Computed values

antipolar orthorhombic (Pbca) Hf0.5Zr0.5O2 with Ga on 6.25% of the cation sites and compensating vacancies on 1.56% of the O sites, clamped to the polar phase's (001) plane at -2% biaxial strain, in its own lowest orientation, one quasi-random Hf15Zr15Ga2O63 cell by r²SCAN+rVV10 (remark: not checked against measurements) => energy relative to the polar Pca21 film -31.2 meV per formula unit